r2SCAN+rVV10 run on tungsten (110) surface with an ordered (2×1) oxygen adlayer in three-fold hollows at half-monolayer coverage, reaction Ru(EtCp)2 → C14H17Ru* + H* (by C-H scission, on the surface's metal atoms; Ru(EtCp)2 = bis(ethylcyclopentadienyl)ruthenium) at a full inhibitor layer of aniline (bound by aniline → C6H6N* + ½ H2; 3.5 per nm²), less one molecule per cell,, slab cell with a surface area of 1.70 nm² (remark: not checked against measurements) finished: ETS − E(separated reactants) = 0.12 eV, reaction barrier from the adsorbed state = 1.32 eV, transition-state destabilization by the inhibitor (positive if raised), inhibited minus uninhibited surface at their respective best sites = 0.61 eV, reaction energy from the separated reactants to the adsorbed products = -1.02 eV
transition-state theory on optB88-vdW//r2SCAN+rVV10 run on bare TiN(100) surface, reaction Ru(tmm)(CO)3 → Ru(tmm)(CO)2* + CO* (Ru(tmm)(CO)3 = tricarbonyl(trimethylenemethane)ruthenium) at a full inhibitor layer of benzoic acid (bound by PhCOOH → C7H5O2* + ½ H2; 5.6 per nm²), less one molecule per cell,, 1.78 nm² slab cell, gas phase at 10 Pa (remark: not checked against measurements; from a constrained structure, not a true saddle; other bonds change too; with estimated vibrations) finished: Ea(from adsorbed state, 250 °C) in the Arrhenius rate law = 4.26 eV, log10(k/s⁻¹) from the adsorbed state at 250 °C = -29.7, decadic logarithm of the reaction probability per incident molecule at 250 °C = -43.4